Calculated properties

In$_4$AlP$_2$Sb$_3$(010) surface [Cm], 4.4 Å thick layer / r2SCAN / E$_{vac}$ − E$_{CBM}$: 3.61 eV